{"compound": "Ir2Ni4In2BC", "space_group": "I4/mmm", "method": "RPA@r2SCAN", "energy of mixing from IrNi2InB and IrNi2InC in the P4/mmm structure [meV/atom]": -1.068}